Calculated properties

the reaction CH2N* → HCN* + H* on Ru(10-15)
functional: RPBE//rev-vdW-DF2
transition-state energy relative to the adsorbed reactant: 0.27 eV